Fe4O5 in Cmcm, orthorhombic was studied in r2SCAN meta-GGA (remark: the magnetic order is undecided), where its total magnetic moment per atom equals 0.5 μB/atom.

Within r2SCAN meta-GGA, Cs2RbCeCl6 in Fm-3m, cubic is found to have a total magnetic moment per atom of 0.1 μB/atom.

ScMn8Ge4 in P6/mmm, hexagonal was studied in r2SCAN meta-GGA, where its total magnetic moment per atom equals 0.0 μB/atom.

Within r2SCAN+U, Ni7O8 in Pmmm, orthorhombic is found to have a total magnetic moment per atom of 0.0 μB/atom.

Sc6BeP in P21/m, monoclinic was studied in r2SCAN meta-GGA, where its total magnetic moment per atom equals 0.4 μB/atom.

Within r2SCAN meta-GGA, Fe3Cr8S16 in I-42d, tetragonal (remark: the magnetic order is undecided) is found to have a total magnetic moment per atom of 0.4 μB/atom.

InBr2 (indium(II) bromide) in I41/a, tetragonal was studied in r2SCAN meta-GGA, where its total magnetic moment per atom equals 0.0 μB/atom.

ZnFe2O4 (zinc iron oxide) in P4122, tetragonal was studied in r2SCAN+U, where its total magnetic moment per atom equals 0.0 μB/atom.

ScOF (scandium oxide fluoride) in I41md, tetragonal was studied in HSE06 hybrid DFT, where its total magnetic moment per atom equals 0.0 μB/atom.

Within DFT (PBE), NaMnTiI7 in P63mc, hexagonal is found to have a total magnetic moment per atom of 0.0 μB/atom.

NaBe2CrO4 in R-3m, rhombohedral was studied in r2SCAN+U, where its total magnetic moment per atom equals 0.0 μB/atom.

HfNF in I4/mmm was studied in r2SCAN meta-GGA, where its total magnetic moment per atom equals 0.0 μB/atom.

LiNiGaF6 in P42nm was studied in r2SCAN meta-GGA (remark: the magnetic order is undecided), where its total magnetic moment per atom equals 0.2 μB/atom.

YFeAl in R-3m, rhombohedral was studied in r2SCAN meta-GGA, where its total magnetic moment per atom equals 0.0 μB/atom. When YFeAl (MgZn2 type, P63/mmc) is measured, the saturation moment per atom is 0.033 μB.

Within r2SCAN meta-GGA, NaPd2Zn3 in P6/mmm, hexagonal is found to have a total magnetic moment per atom of 0.0 μB/atom.

TlTiCl3 in Cmcm, orthorhombic was studied in r2SCAN+U+rVV10, where its total magnetic moment per atom equals 0.0 μB/atom.

La2CuRhO6 in P21/c, monoclinic was studied in r2SCAN meta-GGA, where its total magnetic moment per atom equals 0.2 μB/atom.

CsCl-type lithium auride in Pm-3m, cubic was studied in r2SCAN meta-GGA, where its total magnetic moment per atom equals 0.0 μB/atom.

Within r2SCAN meta-GGA, YIn in P4/mmm, tetragonal is found to have a total magnetic moment per atom of 0.0 μB/atom.

Within r2SCAN meta-GGA, ZrNiAu in I4mm, tetragonal is found to have a total magnetic moment per atom of 0.0 μB/atom.

Within r2SCAN meta-GGA, Li3(CN2)(N3) in Cm, monoclinic is found to have a total magnetic moment per atom of 0.0 μB/atom.

Within r2SCAN meta-GGA, LiThON in Pnma, orthorhombic is found to have a total magnetic moment per atom of 0.0 μB/atom.

Er7Ru2Po2 in Imm2 was studied in r2SCAN meta-GGA (remark: 4f moments left out; the magnetic order is undecided), where its total magnetic moment per atom equals 0.1 μB/atom.

Within r2SCAN+U, Mo2O3(PO4)2 in C2/m, monoclinic is found to have a total magnetic moment per atom of 0.0 μB/atom.

La3Os2O10 in C2/m, monoclinic was studied in r2SCAN meta-GGA, where its total magnetic moment per atom equals 0.0 μB/atom.

Within HSEsol, BaAg2SiTe4 in I-42m, tetragonal is found to have a total magnetic moment per atom of 0.0 μB/atom.

Within r2SCAN+U, NiMn2VO6 in P1, triclinic is found to have a total magnetic moment per atom of 0.7 μB/atom.

TlMnWCl6 in P-6, hexagonal was studied in r2SCAN+U, where its total magnetic moment per atom equals 0.0 μB/atom.

Within r2SCAN+U, Rb2CeF6 in Fm-3m is found to have a total magnetic moment per atom of 0.0 μB/atom.

Nb6TcAu in Pm-3 was studied in r2SCAN meta-GGA, where its total magnetic moment per atom equals 0.0 μB/atom.

KAuO2 (potassium aurate(III)) in I41/a, tetragonal was studied in r2SCAN meta-GGA, where its total magnetic moment per atom equals 0.0 μB/atom.

Within r2SCAN meta-GGA, TaFeB4 in Cmmm is found to have a total magnetic moment per atom of 0.1 μB/atom.